DFT results

Formula, Symmetry, System, Theory, Remark, Result
wurtzite GaN, P63mc, B on Ga's site next to In on Ga's site, DFT-r2SCAN, -, trap level Et − Ev (+/0) -0.34 eV
GeSb4S7, P21/m, H interstitial defect (H_i), DD-RSH-CAM, -, trap level Et − Ev (+/-) 1.17 eV; trap depth Ec − Et (+/-) 0.43 eV
Ge2SeS, Pmc21, -, r2SCAN+rVV10, -, ΔE_hull 31 meV per atom; energy of cohesion 3.72 eV/atom; ρ_calc 4.75 g cm⁻³
Zn2TeSe, P-4m2, Te on the Zn site (Te_Zn), r2SCAN+rVV10 with HSE06 band edges, -, "zero-phonon energy for electron capture at a centre of charge +1 1.42 eV; E_rel (e⁻ capture at q = +1) 0.53 eV; avg. phonon energy (e⁻ capture at q = +1) 15 meV; classical energy barrier to non-radiative electron capture by the defect in charge state +1 0.38 eV; Eem (radiative e⁻ capture, initial charge +1) 0.89 eV; emission linewidth at 300 K for electron capture by the +1 charge state 0.39 eV"
Ba5Ga2Al3Sn(10-10) slab, P-6m2, "outermost layer 2 Ba, subsurface 2 Al", DFT-r2SCAN, -, work function 2.47 eV
LiTbSe2, R-3m, "Zr on Tb's site, in the growth that favours it most", r2SCAN with HSE06 band edges, further charges may be stable, formation energy in the +1 charge state with the Fermi level at the valence band maximum -1.49 eV; formation energy in the 0 charge state with the Fermi level at the valence band maximum 0.36 eV; formation energy in the -1 charge state with the Fermi level at the valence band maximum 2.94 eV
Zn2SnSiAs4, I-4, Al on Si's site, DFT-HSE06, -, trap level Et − Ev (0/-) 0.02 eV; trap depth Ec − Et (0/-) 1.34 eV
cubic double perovskite barium yttrium tantalate, -, "substitutional Ti impurity at the Ta site (Ti_Ta), in the growth that favours it most", r2SCAN with HSE06 band edges, "The perfect crystal gains by a distortion that a defect or a carrier set off in another calculation, so it is probably unstable at 0 K, and these numbers are for the undistorted form", formation energy in the +2 charge state with the Fermi level at the valence band maximum 0.42 eV; formation energy in the +1 charge state with the Fermi level at the valence band maximum 0.23 eV; formation energy in the 0 charge state with the Fermi level at the valence band maximum 1.05 eV; formation energy in the -1 charge state with the Fermi level at the valence band maximum 1.98 eV; formation energy in the -2 charge state with the Fermi level at the valence band maximum 6.84 eV
cubic titanium(IV) carbide, -, dilute-limit Co incorporation, DFT-r2SCAN, it replaces Ti, enthalpy of solution at saturation 2.57 eV; ΔV -3.8 Å³ per solute atom
hexagonal boron nitride, -, B–B defect pair (B_N–B_N), DFT-HSE06, -, complex binding energy for B_N^0 + B_N^0 -> (B_N-B_N)^0 (positive means attraction) 3.16 eV; complex binding energy for B_N^- + B_N^0 -> (B_N-B_N)^- (positive means attraction) 2.66 eV; complex binding energy for B_N^- + B_N^- -> (B_N-B_N)^2- (positive means attraction) 1.07 eV
Al2SbAs, I-42d, H interstitial defect (H_i), DD-RSH-CAM, -, trap level Et − Ev (+/-) 0.88 eV; trap depth Ec − Et (+/-) 1.03 eV
Hf2Ga3(010) slab, Fdd2, "outermost layer Hf, subsurface Ga", DFT-r2SCAN, -, work function 3.30 eV
barium molybdate(VI), P21/m, self-localized electron, DFT-r2SCAN, -, energy gain upon self-trapping 1.05 eV; Ec − Et 2.25 eV; lattice distortion energy 1.20 eV; hopping energy barrier E_hop 0.36 eV
ordered zinc-blende InGaAs2, -, "interstitial Ru diffusion, +2 charge state", DFT-HSE06, "At the highest saddle the closed shell isn't the lowest electronic state; If the spin changes on the way, to 2 unpaired electrons, the barrier in r2SCAN could be as low as 0.74 eV; If the spin changes on the way, to 2 unpaired electrons, the barrier in HSE06 could be as low as 0.81 eV", barrier to migration along the (0 0 1) plane 1.00 eV
indium(II) sulfide, Pnnm, substitutional Se impurity at the S site (Se_S), r2SCAN with HSE06 band edges, -, trap level Et − Ev (2+/0) 0.03 eV; trap depth Ec − Et (2+/0) 2.17 eV
monoclinic HfO2, P21/c, Lu on Hf's site next to Si on Hf's site, PBE0, some electrons of Lu_Hf–Si_Hf(-2) may be the host's own, complex binding energy for Lu_Hf^- + Si_Hf^- -> (Lu_Hf-Si_Hf)^2- (positive means attraction) 0.07 eV